Calculated properties

| Compound | System | Method | Remark | Energy relative to the polar form [meV per 10-atom cell] |
|---|---|---|---|---|
| single-layer CuYP₂Se₆ with the CuInP₂S₆ structure | in a form that is antipolar, with alternate rows of cells reversed, on the polar form's lattice | GGA-PBEsol | not checked against measurements | -103.30 |
| single-layer AgAlP₂S₆ with the CuInP₂S₆ structure | in a form with no polar shift, on its own relaxed lattice | GGA-PBEsol | not checked against measurements; it has no polar well | 0.0 |